Computed values

| Compound | Case | Functional | Nearest-neighbour Li–P distance, charge state -1 [Å] | Lithium displacement from the lattice site in the -1 charge state [Å] | Nearest-neighbour Li–P distance, charge state -2 [Å] | Lithium displacement from the lattice site in the -2 charge state [Å] |
|---|---|---|---|---|---|---|
| InP | lithium replacing indium (LiIn) | HSE06 | 2.42 | 0.07 | 2.41 | 0.10 |